Calculated properties

At the RPBE//rev-vdW-DF2 level, the reaction CO* → C* + O* on Si-terminated tetragonal WSi2(112) (remark: not checked against measurements; the surface itself rearranges) shows a reaction energy at infinite separation of the adsorbed species of -0.42 eV.